[SevenNet-0 (machine-learned potential)] orthorhombic TaNbP₂ (No. 44), Imm2-ordered, unlike-pair fraction 17%: formation energy = -0.93 eV atom⁻¹
[PBE] rhombohedral InAlSb₂ (No. 166): formation energy = 0.02 eV atom⁻¹